| Formula | Functional | Remark | Calculated insulator bandgap E_g [eV] |
|---|---|---|---|
| amorphous yttrium oxide/silicon stack | dielectric-dependent PBE0 | a learned potential made the glass; this method failed its lab check | 5.551 |